We ran DFT (PBE) on V_Ga (q = 0) (site 1 of 3) in InGaN2 (P3m1) (periodic cell with 36 atoms) (remark: doubtful: the moment doesn't fit the electron count, so bands are partly filled on this k-mesh) and found that its net spin moment of the cell is 2.75 μB and its largest spin moment on one atom is 0.681 μB.
We ran DFT (PBEsol) on P_O (next to 1 Ge and 2 Sn) in SnGeO4 (Cmmm) (substitution level 1/16) and found that its net spin moment of the cell is 1 μB and its largest spin moment on one atom is 0.312 μB.
When V_P (q = 0) (next to 3 Ag and 6 Ca) in Ca3Ag3AsP2 (P3) (periodic cell with 27 atoms) is calculated with DFT (r2SCAN) (remark: doubtful: the moment doesn't fit the electron count, so bands are partly filled on this k-mesh), the net spin moment of the cell is 0.555 μB and the largest spin moment on one atom is 0.028 μB.
We ran DFT (PBEsol) on V_Hg (q = 0) in HgZnS2 (R3m) (periodic cell with 28 atoms) (remark: doubtful: the moment doesn't fit the electron count, so bands are partly filled on this k-mesh) and found that its net spin moment of the cell is 0.527 μB and its largest spin moment on one atom is 0.039 μB.
We ran SCAN on V_N (q = 0) (site 3 of 8) in SiGe5N8 (Pm) (periodic cell with 28 atoms) (remark: doubtful: the moment doesn't fit the electron count, so bands are partly filled on this k-mesh) and found that its net spin moment of the cell is 0.500 μB and its largest spin moment on one atom is 0.075 μB.
We ran LAK on Ga_Ge in MgGeN2 (P3m1) (biaxially strained by -0.5% in the ordered crystal's own (0001) plane, 1 out of 9) (remark: doubtful) and found that its net spin moment of the cell is 1 μB and its largest spin moment on one atom is 0.287 μB.
When Au_Zn (site 2 of 2) in Zn2InAl3O8 (Cm) (substitution level 1/4) is calculated with DFT (PBE), the net spin moment of the cell is 1 μB and the largest spin moment on one atom is 0.250 μB.
We ran DFT (PBEsol) on Re_Ta (7-fold site) in Ta3NbO10 (Pmm2) (substitution level 1/6) (remark: doubtful: the moment doesn't fit the electron count, so bands are partly filled on this k-mesh) and found that its net spin moment of the cell is 1.333 μB and its largest spin moment on one atom is 0.815 μB.